Computed values

fluorosilicate glass (SiOF) with 7% F (modelled as Si36F8O68), one Xe atom, at one cell's lowest site, centred 3.61 Å from the nearest atom of the undisturbed glass, closest contact Xe to F 3.64 Å, at rest | r2SCAN+rVV10 (remark: the glass is a bond-switching model) | Bader charge of Xe: 0.03 e | largest displacement of an atom of the glass: 0.12 Å | strain energy of the glass: 0.01 eV
amorphous organosilica (SiCOH) with a quarter of its siloxane linkages replaced by Si-CH2-Si (represented by Si32C16O48H32), one Xe atom, static geometry at the minimum-energy site of one simulation cell, centre 3.41 Å from the closest atom of the guest-free glass, closest contact Xe···H = 3.42 Å | r2SCAN+rVV10 (remark: the glass is a bond-switching model) | Bader charge of Xe: 0.02 e | largest displacement of an atom of the glass: 0.03 Å | strain energy of the glass: 0.00 eV
densified vitreous SiO2, one Xe atom, static geometry at the minimum-energy site of one simulation cell, centre 2.77 Å from the closest atom of the guest-free glass, closest contact Xe···O = 3.00 Å | r2SCAN+rVV10 (remark: the glass is a bond-switching model) | Bader charge of Xe: 0.06 e | largest displacement of an atom of the glass: 0.25 Å | strain energy of the glass: 0.29 eV